Simulation summary

TM predicts that neutral Va_Zr in ZrV₃Mo₂N₆ [P3m1] (48-site supercell) has a DOS near E_F (about ±0.4 eV) of 0.551 states/eV per atom.
HSE12s predicts that a (1 1 0)-oriented surface of ZrCuGaSe₃ [Cmcm] (film thickness 10.8 Å) has a calculated band-gap energy of 1.36 eV.
rMGGAC predicts that a (1 0 0)-oriented surface of AgIBr₂ [C2/m] (film thickness 7.4 Å) has an IP of 6.13 eV.
r²SCAN+SOC gives neutral Seᵢ in La₅Pb₃Se [P6₃/mcm] (relative to the pure elements, supercell of 36 atoms) (remark: doubtful: it includes the strain energy of another functional's geometry) a formation energy E_f of -1.57 eV.
SevenNet-l3i5 (machine-learned potential) predicts that neutral v_Al (site 2 of 3) in InGaAl₂P₄ [P4̄m2] (relative to the pure elements, supercell of 32 atoms) has a formation energy E_f of 3.21 eV.
SG4 gives Ba₃Mg₃Au₆Zn₂Cd [C2] (remark: doubtful: it includes the strain energy of another functional's geometry) an enthalpy of mixing ΔH_mix from the C2 end members BaMgAu₂Zn and BaMgAu₂Cd of 4.609 meV/atom.
rev-vdW-DF2 predicts that a neutral Au-on-Ga antisite (4-fold site) in SrPdAuGa2 [Cmme] (30-atom cell) has a DOS near E_F (about ±0.4 eV) of 0.494 states/eV per atom.
DFT (LDA) gives a (1 0 1)-oriented surface of Hf₂Au₃ [P4/nmm] (film thickness 10.2 Å) a DOS near E_F (about ±0.2 eV) of 0.657 states/eV per atom.